DFT results

When the (112̄0) surface of rhombohedral BaLa₂Pt (R3̄m) (10.6 Å film) is calculated with r²SCAN+SOC, the specific surface energy is 0.70 J/m^2.
We ran MACE-MPA-0 (machine-learned potential) on the (110) surface of tetragonal Y₅NiSe₄ (I4/m) (12.6 Å film) and found that its specific surface energy is 0.65 J/m^2.
We ran HSE06 hybrid DFT on the (010) surface of monoclinic AgBi₂Se₃Cl (P2₁/m) (4.1 Å film) (remark: doubtful: it includes the strain energy of another functional's geometry) and found that its specific surface energy is 0.17 J/m^2.
When the (112̄0) surface of trigonal Ni₂Ag₂In₅Bi (P3m1) (9.0 Å film) is calculated with DFT-LDA (remark: doubtful: it includes the strain energy of another functional's geometry), the specific surface energy is 0.70 J/m^2.
We ran HSE06 hybrid DFT on the (110) surface of W5Ag2 (C2/m) (8.7 Å film) (remark: doubtful: it includes the strain energy of another functional's geometry) and found that its specific surface energy is 2.90 J/m^2.
We ran DFT (PBEsol) on the (010) surface of orthorhombic Ru₃CuAl₆ (Amm2) (6.5 Å film) and found that its specific surface energy is 1.77 J/m^2.
When the (001) surface of tetragonal Hf₂CoN₂ (I4/mmm) (17.4 Å film) is calculated with HSE06 hybrid DFT (remark: doubtful: it includes the strain energy of another functional's geometry), the specific surface energy is 1.55 J/m^2.
We ran r2SCAN meta-GGA on the (112̄0) surface of rhombohedral BaAu₃Si (R3m) (6.8 Å film) (remark: doubtful: the cells may differ in a second way, such as a distortion that only some of them made, so their differences needn't come from the stated change) and found that its specific surface energy is 0.85 J/m^2.
When the (100) surface of tetragonal BaAu₂ZnIn (I4̄m2) (9.0 Å film) is calculated with r2SCAN meta-GGA, the specific surface energy is 0.73 J/m^2.
We ran DFT (PBEsol) on the (100) surface of tetragonal Cu₃In (I4/mmm) (7.6 Å film) and found that its specific surface energy is 1.40 J/m^2.
When the (010) surface of BiAlTe3 (P21/m) (4.1 Å film) is calculated with DFT (PBEsol), the specific surface energy is 0.21 J/m^2.
When the (010) surface of orthorhombic YAsSe (Pnma) (9.6 Å film) is calculated with HSE06 hybrid DFT (remark: doubtful: it includes the strain energy of another functional's geometry), the specific surface energy is 1.26 J/m^2.